Calculated properties

Within r²SCAN+rVV10, a Zr$_{Hf}$ center in HfNbTi$_3$C$_5$ (space group I4mm) (1 in 5) is found to have a D(E) averaged from about 0.4 eV below to about 0.4 eV above E$_F$ of 0.211 states/eV per atom. Within r2SCAN, HfZr$_2$Pt$_3$Al$_3$ (space group Amm2) (remark: doubtful: the cells may differ in a second way, such as a distortion that only some of them made, so their differences needn't come from the stated change) is found to have a D(E) averaged from about 0.4 eV below to about 0.4 eV above E$_F$ of 0.572 states/eV per atom. Within r2SCAN, Ge substituting for Bi in Mg3Rh3Bi (space group R-3m) (1 in 4) is found to have a D(E) averaged from about 0.4 eV below to about 0.4 eV above E$_F$ of 0.354 states/eV per atom. Within SOGGA11, a Ba$_{Ca}$ center in CaTaAs$_2$ (space group R$\bar{3}$m) (1 in 7) is found to have a D(E) averaged from about 0.4 eV below to about 0.4 eV above E$_F$ of 0.432 states/eV per atom. Cu$_3$Sn (space group P6$_3$/mmc) was studied in LDA, where its D(E) averaged from about 0.4 eV below to about 0.4 eV above E$_F$ equals 0.255 states/eV per atom. Within r²SCAN+SOC, CaPdCuZn (space group R3m) is found to have a D(E) averaged from about 0.4 eV below to about 0.4 eV above E$_F$ of 0.395 states/eV per atom. A neutral V$_{Sc}$ center (next to 4 In and 8 Sc) in Sc$_6$ZnIn (space group P4/mmm) (32-atom cell) was studied in PBEsol, where its D(E) averaged from about 0.4 eV below to about 0.4 eV above E$_F$ equals 1.338 states/eV per atom. Mo2Ir3Rh3 (space group P-6m2) was studied in rMS-RPBEl, where its D(E) averaged from about 0.4 eV below to about 0.4 eV above E$_F$ equals 0.710 states/eV per atom. A neutral V$_{Ta}$ center (next to 3 Mo, 4 Si and 8 Ta) in Ta$_3$MoSi$_2$ (space group Fmm2) (36-atom cell) was studied in HSE06, where its D(E) averaged from about 0.4 eV below to about 0.4 eV above E$_F$ equals 0.490 states/eV per atom. Within LDA, PtTe (space group R$\bar{3}$m) is found to have a D(E) averaged from about 0.4 eV below to about 0.4 eV above E$_F$ of 0.463 states/eV per atom. A Ta$_{Zr}$ center (next to 3 C and 3 N) in Zr$_2$TiCN$_2$ (space group P3m1) (1 in 8) was studied in optB88-vdW, where its D(E) averaged from about 0.4 eV below to about 0.4 eV above E$_F$ equals 0.346 states/eV per atom. Within SCAN, a Mg$_{In}$ center (site 4 of 5) in In$_5$BN$_3$P$_3$ (space group P3m1) (20% Mg) is found to have a D(E) averaged from about 0.4 eV below to about 0.4 eV above E$_F$ of 0.276 states/eV per atom.